Computed values

formula, symmetry, case, functional, remark, result
ReSeS(3 1 1) surface, No. 216, -, r2SCAN+rVV10, may be polar, surface energy 1.18 J/m²
Y3CBi, No. 65, -, r2SCAN, -, energy of formation -0.71 eV per atom
KCu2TaS4, No. 40, -, r2SCAN, -, density 4.17 g/cm³; energy above competing phases -6 meV/atom; cohesive energy 4.56 eV/atom
MgNb12InSi4C6, No. 174, -, r2SCAN, -, density 6.87 g/cm³; cohesive energy 6.61 eV/atom; states at Fermi level 0.334 per eV per atom
Zn5S3F4, No. 20, -, HSE06, -, calculated band gap 3.45 eV
Zr2VW2ReO16(1 1 -1) surface, No. 6, -, band alignment in G0W0 (on r2SCAN's bands), a learned potential puts a cut that couldn't be used 0.26 J/m² lower, ionisation energy by G0W0 9.45 eV; electron affinity by G0W0 at the most stable face 5.35 eV
ScSeS(0 1 0) surface, No. 2, -, r2SCAN, -, surface energy 0.31 J/m²
RbNb3Mo2O14, No. 166, -, DD-r2SCANH with spin-orbit coupling, -, excess of the least direct gap over the band gap by DD-r2SCANH 0.00 eV
HfNi6Si4, No. 187, -, r2SCAN, -, density 8.12 g/cm³; energy above competing phases -3 meV/atom; cohesive energy 5.46 eV/atom; states at Fermi level 0.67 per eV per atom
Mg3Pd2Te7, P-3m1, -, r2SCAN+rVV10, -, density 6.46 g/cm³; energy above competing phases 116 meV/atom; cohesive energy 3.23 eV/atom; states at Fermi level 0.48 per eV per atom
NaLiHfZr3N6, No. 151, -, r2SCAN, -, net moment 0.00 μB per atom
Cd4Te3Se, Pmm2, -, r2SCANh, -, calculated band gap 1.48 eV
CsY3In2Se6, P-1, -, r2SCAN+rVV10, -, net moment 0.00 μB per atom
ZnBeO2, I-42d, -, r2SCAN, -, density 4.92 g/cm³; energy above competing phases 43 meV/atom
CsTi24Ta6Ga9C18O6, No. 189, -, r2SCAN, -, volume 13.3 Å³ per atom
ScRhTe, No. 186, -, r2SCAN, -, net moment 0.00 μB per atom
PtSnGe, No. 216, interstitial hydrogen atom (H_{i}), r2SCAN, -, binding energy of one added H atom -0.91 eV; volume that one added H atom takes up 7.6 Å³; change of the cell's net moment with one H atom added 0.00 μB
La3Pt8Bi, No. 160, interstitial hydrogen atom (H_{i}), r2SCAN, -, change of the cell's net moment with one H atom added 0.00 μB
Ni2BeSi, P21, -, r2SCAN, -, volume 10.0 Å³ per atom
La2NiSi, No. 11, -, r2SCAN, -, mean surface energy of the equilibrium shape 0.97 J/m²; share of the equilibrium shape on its main form of face 18 %; flatness of the equilibrium shape 1.05; elongation of the equilibrium shape 1.1; sphericity of the equilibrium shape 0.94; formation energy of a 5 nm particle -0.408 eV per atom
ZrFe3, R-3m, (10-17) surface, r2SCAN, -, work function 3.97 eV
SmFeC2, No. 38, -, r2SCAN, 4f moments left out, largest atomic moment 1.89 μB; magnetisation 0.00 T; size of the spin polarisation at Fermi level 0.00 %; lead of parallel spins over the best other order -78 meV per magnetic atom
NbFe2, No. 227, -, r2SCAN, -, density 8.29 g/cm³; energy above competing phases 8 meV/atom; cohesive energy 5.27 eV/atom; states at Fermi level 1.07 per eV per atom
SrMg2As2, No. 164, silicon substituting for arsenic (Si_{As}), "the study of a defect (r2SCAN+rVV10, against HSE06's band edges, with one trapped carrier's self-interaction removed)", -, "defect's formation energy in mid-gap, under the growth that favours it 0.70 eV"
V3GaC, No. 63, -, r2SCAN, -, energy of formation -0.49 eV per atom
Ti2Al5Si, No. 115, -, r2SCAN, -, density 3.55 g/cm³; energy above competing phases -4 meV/atom; cohesive energy 4.44 eV/atom; states at Fermi level 0.27 per eV per atom
Ti4CuAu3, No. 25, neutral copper vacancy defect (Vac_{Cu}), r2SCAN, -, change of the net moment by a vacancy 1.5 μB
Li10Ni9Ta4O24, No. 1, -, r2SCAN, -, bulk modulus 140 GPa
ScZr11N16, No. 12, -, r2SCAN, -, net moment 0.00 μB per atom
Mg6V2O9, P-31m, -, HSE06, -, calculated band gap 2.86 eV
AgPH2S, No. 76, -, r2SCANh, -, energy of formation -0.11 eV per atom
ScZrRe3Al, P63mc, -, PBEsol, -, shear modulus 87 GPa; Young's modulus 230 GPa